{"formula": "CaTl2Br4", "sg": "C2/m", "case": "(100)-oriented surface, 12.2 Å thick", "xc": "DFT-r2SCAN", "ionisation energy [eV]": 6.5}
{"formula": "chalcopyrite LiAlTe2", "case": "(110)-oriented surface, 6.7 Å thick", "xc": "LAK", "ionisation energy [eV]": 5.8}
{"formula": "PbSbO2I", "sg": "Cmcm", "case": "(100)-oriented surface, 8.6 Å thick", "xc": "DFT-r2SCAN", "ionisation energy [eV]": 6.0}
{"formula": "LiYS2", "sg": "I41/amd", "case": "(101) surface, 9.7 Å film", "xc": "DFT-HSE06", "ionisation energy [eV]": 6.5}
{"formula": "ordered ZrS1.75Se0.25", "sg": "Cm", "case": "2D form, 1-layer slab", "xc": "r²SCAN+D3(BJ)", "ionisation energy [eV]": 6.6}
{"formula": "Na5InO4", "sg": "Pmmn", "case": "(010) surface, 3.8 Å film", "xc": "DFT-r2SCAN", "ionisation energy [eV]": 3.6}
{"formula": "Na2CrO4", "sg": "I-42m", "case": "(100)-oriented surface, 13.8 Å thick", "xc": "HSE12s", "ionisation energy [eV]": 8.1}
{"formula": "KNaZnSe2", "case": "(001)-oriented film, roughly 8 angstroms thick, using the ordered phase's crystallographic axes, outermost selenium atoms replaced by tellurium", "xc": "DFT (LDA)", "ionisation energy [eV]": 4.9}
{"formula": "VAlO3", "sg": "P2_1/m", "case": "(100)-oriented surface, 4.9 Å thick", "xc": "vdW-DF2", "remark": "not the ground state", "ionisation energy [eV]": 4.8}
{"formula": "NaAsS2", "sg": "C2/c", "case": "(100)-oriented surface, 13.2 Å thick", "xc": "TASK", "ionisation energy [eV]": 5.1}
{"formula": "Hf3S5Te", "sg": "P31m", "case": "sheet, 1 layer", "xc": "HSE12", "ionisation energy [eV]": 6.6}
{"formula": "MgVO3", "sg": "Cmcm", "case": "(110)-oriented surface, 14.0 Å thick", "xc": "DFT-HSE06", "ionisation energy [eV]": 5.8}